DFT results

Task: estimate the B3LYP-D4/C-PCM result for the first intermediate in the aqueous cleavage of the Ge-S bond of Ge(OH)3-SGeH3 (a cluster model of sulfur-passivated germanium) by H2O2 (keeping its O-O bond) (3 further explicit waters, etchant at 1 mol/L, associative path; at this point: adduct).
Answer: Ge-S distance (bond to the leaving group) 2.249 Å

Q: What does B3LYP-D4/C-PCM give for the second transition state in the aqueous cleavage of the Ge-S bond of Ge(OH)3-SGeH3 (a cluster model of sulfur-passivated germanium) by H3PO4 (3 further explicit waters, etchant at 1 mol/L, associative path; at this point: Ge-S breaks and H transfer)?
A: The Ge-S distance (bond to the leaving group) is 3.205 Å and the magnitude of the imaginary frequency is 68 cm-1.